Calculated properties

Calculations on the Ge(Si)–Hᵢ complex in beta-Si₃N₄ (P6₃/m, hexagonal) (net spin 1 μB at charge -2 and 0 μB at charge -3, in a metastable form at charge -3) with r²SCAN (remark: it has rearranged away from the named sites; one charge is never the lowest (negative U); the pair isn't bound at some charges; one charge would lose its carrier to a band; such values missed their lab check) yield a relaxation energy (charge -2, from the geometry of charge -3) of 1.06 eV, a Huang Rhys factor (charge -2, from the geometry of charge -3) of 23, an effective phonon energy (charge -2, along the -2/-3 configuration coordinate) of 39 meV, a relaxation energy (charge -3, from the geometry of charge -2) of 0.92 eV, a Huang Rhys factor (charge -3, from the geometry of charge -2) of 18 and an effective phonon energy (charge -3, along the -2/-3 configuration coordinate) of 45 meV.
Calculations on the Te(Si)–Te(Si) complex in Si-I (net spin 0 μB at charge +2 and 1 μB at charge +1) with HSE (remark: it has rearranged away from the named sites; such values missed their lab check) yield a relaxation energy (charge +2, from the geometry of charge +1) of 0.03 eV, a Huang Rhys factor (charge +2, from the geometry of charge +1) of 2.1, an effective phonon energy (charge +2, along the +2/+1 configuration coordinate) of 16 meV, a relaxation energy (charge +1, from the geometry of charge +2) of 0.03 eV, a Huang Rhys factor (charge +1, from the geometry of charge +2) of 1.9 and an effective phonon energy (charge +1, along the +2/+1 configuration coordinate) of 16 meV.
Calculations on Sc on Hf's site next to a vacancy of O in HfZrO4 (Pc) (on the O site with 2 Hf + 2 Zr neighbours at a mean 2.19 Å, net spin 0 μB at charge -1 and 1 μB at charge -2) with r²SCAN (remark: the pair isn't bound at some charges; from an extrapolated curve; such values missed their lab check) yield a relaxation energy (charge -2, from the geometry of charge -1) of 0.60 eV and a Huang Rhys factor (charge -2, from the geometry of charge -1) of 14.
Calculations on a Se(O) center in monoclinic Ga₂O₃ (on the O site with 3 Ga neighbours at a mean 1.91 Å, net spin 0 μB at charge +2 and 1 μB at charge +1) with DD-r2SCAN (remark: a lower electronic state was found; one charge is never the lowest (negative U); such values missed their lab check) yield a relaxation energy (charge +2, from the geometry of charge +1) of 2.54 eV and a relaxation energy (charge +1, from the geometry of charge +2) of 2.45 eV.
Calculations on the v(Hf)–v(O) complex in m-HfO₂ (on the O site with 3 Hf neighbours at a mean 2.08 Å, net spin 0 μB at charge -2 and 1 μB at charge -3, in a metastable form at charge -3) with DD-r2SCAN (remark: such values missed their lab check) yield a relaxation energy (charge -2, from the geometry of charge -3) of 1.51 eV, a Huang Rhys factor (charge -2, from the geometry of charge -3) of 50, an effective phonon energy (charge -2, along the -2/-3 configuration coordinate) of 26 meV and an effective phonon energy (charge -3, along the -2/-3 configuration coordinate) of 26 meV.
With r²SCAN, we obtain for an Oᵢ center in monoclinic ZrO₂ (net spin 0 μB at charge 0 and 1 μB at charge -1) (remark: a lower electronic state was found; one charge is never the lowest (negative U); from an extrapolated curve; such values missed their lab check) a relaxation energy (charge -1, from the geometry of charge 0) of 3.25 eV.
Calculations on the C(O)–Hᵢ complex in corundum (Al₂O₃) (net spin 1 μB at charge +2 and 0 μB at charge +1, in a metastable form at charge +2) with HSE (remark: one charge is never the lowest (negative U); such values missed their lab check) yield a relaxation energy (charge +2, from the geometry of charge +1) of 1.68 eV, a Huang Rhys factor (charge +2, from the geometry of charge +1) of 24, an effective phonon energy (charge +2, along the +2/+1 configuration coordinate) of 62 meV, a relaxation energy (charge +1, from the geometry of charge +2) of 2.01 eV, a Huang Rhys factor (charge +1, from the geometry of charge +2) of 28 and an effective phonon energy (charge +1, along the +2/+1 configuration coordinate) of 67 meV.
With DD-r2SCAN, we obtain for the N(O)–Si(Ga) complex in ZnGaInO₄ (P2/m, monoclinic) (with its cations ordered, on the O site with 2 Ga + 2 Zn neighbours at a mean 2.03 Å, net spin 0 μB at charge +2 and 1 μB at charge +1, in a metastable form at charge +2) (remark: a lower electronic state was found; from an extrapolated curve; such values missed their lab check) a relaxation energy (charge +1, from the geometry of charge +2) of 4.78 eV.
With HISS, we obtain for a vacancy of P in zinc-blende GaP (F-43m) (net spin 1 μB at charge 0 and 0 μB at charge -1) (remark: one charge is never the lowest (negative U); such values missed their lab check) a relaxation energy (charge 0, from the geometry of charge -1) of 0.68 eV and a relaxation energy (charge -1, from the geometry of charge 0) of 0.85 eV.
With r²SCAN, we obtain for Au on Ti's site in tetragonal SrTiO3 (I4/mcm) (net spin 1 μB at charge -2 and 0 μB at charge -3) (remark: one charge is never the lowest (negative U); a lower electronic state was found; depends on the cell's size; may include a distortion of the host itself; such values missed their lab check) a relaxation energy (charge -2, from the geometry of charge -3) of 1.38 eV and a relaxation energy (charge -3, from the geometry of charge -2) of 1.40 eV.
With HSE, we obtain for the Be(Ga)–v(Ga) complex in wurtzite GaN (net spin 2 μB at charge +2 and 1 μB at charge +1) (remark: the same atoms are lower as another defect; such values missed their lab check) a relaxation energy (charge +2, from the geometry of charge +1) of 0.69 eV, a Huang Rhys factor (charge +2, from the geometry of charge +1) of 17, an effective phonon energy (charge +2, along the +2/+1 configuration coordinate) of 34 meV, a relaxation energy (charge +1, from the geometry of charge +2) of 0.70 eV, a Huang Rhys factor (charge +1, from the geometry of charge +2) of 18 and an effective phonon energy (charge +1, along the +2/+1 configuration coordinate) of 35 meV.
With r²SCAN, we obtain for a Te(O) center in bixbyite In₂O₃ (Ia3̄, cubic) (net spin 0 μB at charge +6 and 1 μB at charge +5, in a metastable form at charge +6) (remark: it has rearranged away from the named sites; a lower state was found; one charge is never the lowest (negative U); an unsure charge correction; such values missed their lab check) a relaxation energy (charge +6, from the geometry of charge +5) of 1.38 eV.
Calculations on the P(Si)–Hᵢ complex in alpha-quartz SiO₂ (net spin 1 μB at charge +1 and 0 μB at charge 0, in a metastable form at charge 0) with DD-r2SCAN (remark: it has rearranged away from the named sites; one charge is never the lowest (negative U); such values missed their lab check) yield a relaxation energy (charge +1, from the geometry of charge 0) of 1.95 eV and a relaxation energy (charge 0, from the geometry of charge +1) of 2.17 eV.
Calculations on Ni on Sn's site in rutile SnO2 (P42/mnm) (net spin 3 μB at charge -1 and 2 μB at charge -2) with DD-r2SCAN (remark: the spin is unsure; such values missed their lab check) yield a relaxation energy (charge -1, from the geometry of charge -2) of 0.78 eV, a Huang Rhys factor (charge -1, from the geometry of charge -2) of 12, an effective phonon energy (charge -1, along the -1/-2 configuration coordinate) of 61 meV, a relaxation energy (charge -2, from the geometry of charge -1) of 0.78 eV, a Huang Rhys factor (charge -2, from the geometry of charge -1) of 12 and an effective phonon energy (charge -2, along the -1/-2 configuration coordinate) of 60 meV.
Calculations on a Cu(Zn) center in B4 ZnO (net spin 2 μB at charge +1 and 1 μB at charge 0) with HSE (remark: from an extrapolated curve; such values missed their lab check) yield a relaxation energy (charge +1, from the geometry of charge 0) of 0.58 eV and a Huang Rhys factor (charge +1, from the geometry of charge 0) of 14.
With DD-r2SCAN, we obtain for the B(C)–v(Si) complex in 4H-SiC (P6₃mc, hexagonal) (on the hexagonal site of C and the hexagonal site of Si, net spin 0 μB at charge +1 and 1 μB at charge 0) (remark: one charge is never the lowest (negative U); the same atoms are lower as another defect; the spin is unsure; it has rearranged away from the named sites; such values missed their lab check) a relaxation energy (charge +1, from the geometry of charge 0) of 0.58 eV, a Huang Rhys factor (charge +1, from the geometry of charge 0) of 13, an effective phonon energy (charge +1, along the +1/0 configuration coordinate) of 39 meV, a relaxation energy (charge 0, from the geometry of charge +1) of 0.56 eV, a Huang Rhys factor (charge 0, from the geometry of charge +1) of 12 and an effective phonon energy (charge 0, along the +1/0 configuration coordinate) of 40 meV.
With r²SCAN, we obtain for Pd on Cd's site in zinc-blende CdTe (F-43m) (net spin 2 μB at charge 0 and 1 μB at charge -1) (remark: such values missed their lab check) a relaxation energy (charge 0, from the geometry of charge -1) of 0.16 eV, a Huang Rhys factor (charge 0, from the geometry of charge -1) of 20, an effective phonon energy (charge 0, along the 0/-1 configuration coordinate) of 6 meV, a relaxation energy (charge -1, from the geometry of charge 0) of 0.16 eV, a Huang Rhys factor (charge -1, from the geometry of charge 0) of 20 and an effective phonon energy (charge -1, along the 0/-1 configuration coordinate) of 7 meV.
With r²SCAN, we obtain for a v(O) center in bixbyite Sc₂O₃ (net spin 0 μB at charge 0 and 1 μB at charge -1) (remark: one charge would lose its carrier to a band; such values missed their lab check) a relaxation energy (charge 0, from the geometry of charge -1) of 0.68 eV, a Huang Rhys factor (charge 0, from the geometry of charge -1) of 12, an effective phonon energy (charge 0, along the 0/-1 configuration coordinate) of 45 meV, an effective phonon energy (charge -1, along the 0/-1 configuration coordinate) of 39 meV and an emission width at 0 K (hole capture at charge -1) of 0.50 eV.
With DD-r2SCAN, we obtain for a B(Be) center in wurtzite BeO (P6₃mc, hexagonal) (net spin 0 μB at charge -3 and 1 μB at charge -4, in a metastable form at charge -3) (remark: the same atoms are lower as another defect; an unsure charge correction; such values missed their lab check) a relaxation energy (charge -3, from the geometry of charge -4) of 1.69 eV, a Huang Rhys factor (charge -3, from the geometry of charge -4) of 23, an effective phonon energy (charge -3, along the -3/-4 configuration coordinate) of 66 meV, a relaxation energy (charge -4, from the geometry of charge -3) of 1.96 eV, a Huang Rhys factor (charge -4, from the geometry of charge -3) of 26 and an effective phonon energy (charge -4, along the -3/-4 configuration coordinate) of 69 meV.
With DD-r2SCAN, we obtain for a Ta(Al) center in wurtzite AlN (P6₃mc, hexagonal) (net spin 0 μB at charge +2 and 1 μB at charge +1) (remark: such values missed their lab check) a relaxation energy (charge +2, from the geometry of charge +1) of 0.90 eV, a Huang Rhys factor (charge +2, from the geometry of charge +1) of 19, an effective phonon energy (charge +2, along the +2/+1 configuration coordinate) of 41 meV, a relaxation energy (charge +1, from the geometry of charge +2) of 0.86 eV, a Huang Rhys factor (charge +1, from the geometry of charge +2) of 19 and an effective phonon energy (charge +1, along the +2/+1 configuration coordinate) of 38 meV.
Calculations on a Ru(In) center in zinc-blende InSb (F4̄3m, cubic) with HSE (remark: an unsure finite-size correction; unreliable, as a larger cell changes the relaxation energy greatly; this method missed its lab check on levels) yield a relaxation energy (hole capture at charge 0) of 0.17 eV and a mean phonon energy (hole capture at charge 0) of 15 meV.
With HISS, we obtain for interstitial O in hexagonal La2O3 (P-3m1) (net spin 0 μB at charge +2 and 1 μB at charge +1, in a metastable form at charge +1) (remark: one charge is never the lowest (negative U); from an extrapolated curve; such values missed their lab check) a relaxation energy (charge +2, from the geometry of charge +1) of 3.32 eV and a relaxation energy (charge +1, from the geometry of charge +2) of 4.65 eV.
With DD-r2SCAN, we obtain for the S(C)–v(C) complex in cubic diamond (C) (net spin 0 μB at charge 0 and 1 μB at charge -1) (remark: such values missed their lab check) a relaxation energy (charge 0, from the geometry of charge -1) of 0.22 eV, a Huang Rhys factor (charge 0, from the geometry of charge -1) of 2.3, an effective phonon energy (charge 0, along the 0/-1 configuration coordinate) of 92 meV, a relaxation energy (charge -1, from the geometry of charge 0) of 0.22 eV, a Huang Rhys factor (charge -1, from the geometry of charge 0) of 2.3 and an effective phonon energy (charge -1, along the 0/-1 configuration coordinate) of 92 meV.
With HISS, we obtain for interstitial Ru in zinc-blende GaAs (F-43m) (net spin 1 μB at charge +1 and 2 μB at charge 0) (remark: such values missed their lab check) a relaxation energy (charge +1, from the geometry of charge 0) of 0.20 eV, a Huang Rhys factor (charge +1, from the geometry of charge 0) of 14, an effective phonon energy (charge +1, along the +1/0 configuration coordinate) of 14 meV, a relaxation energy (charge 0, from the geometry of charge +1) of 0.19 eV, a Huang Rhys factor (charge 0, from the geometry of charge +1) of 13 and an effective phonon energy (charge 0, along the +1/0 configuration coordinate) of 14 meV.
Calculations on Cu on Si's site in zinc-blende SiGe (F-43m) (an ordered alloy, net spin 1 μB at charge 0 and 0 μB at charge -1) with HISS (remark: the spin is unsure; a lower electronic state was found; such values missed their lab check) yield a relaxation energy (charge 0, from the geometry of charge -1) of 0.14 eV, a Huang Rhys factor (charge 0, from the geometry of charge -1) of 12, an effective phonon energy (charge 0, along the 0/-1 configuration coordinate) of 11 meV, a relaxation energy (charge -1, from the geometry of charge 0) of 0.23 eV, a Huang Rhys factor (charge -1, from the geometry of charge 0) of 17 and an effective phonon energy (charge -1, along the 0/-1 configuration coordinate) of 13 meV.
With HSE, we obtain for a v(Ge) center in α-quartz GeO₂ (net spin 1 μB at charge -1 and 0 μB at charge -2, in a metastable form at charge -1) (remark: one charge is never the lowest (negative U); such values missed their lab check) a relaxation energy (charge -2, from the geometry of charge -1) of 1.76 eV.